Simulation summary

Within hybrid DFT (HSE06), tetragonal CaNiRuGe₂(100) surface [No. 119] (8.0 Å film) is found to have a vacuum work function of 4.13 eV.